Compound & System & Functional & Remark & rms width of the whole ESR spectrum from In, Ga and H hyperfine coupling [mT] & Residual In, Ga and H hyperfine-induced ESR width without the dominant nucleus (SD of the full spectrum about its centre) [mT] & Spin participation ratio (as a fraction of a cell of about 170 atoms) \\
\hline
low-density amorphous InGaZnO4 (4.75 g/cm³) & O vacancy (charge +1; the missing O was bonded to 1 In and 2 Ga; nearest metals In at 1.8 Å, Ga at 1.8 Å, Ga at 2.8 Å, Ga at 3.2 Å and Zn at 3.6 Å) & HSE06 on r²SCAN geometries & not checked against measurements; a learned potential made the glass; this form is never the stable one in HSE06 & 161.8 & 54.7 & 0.045 \\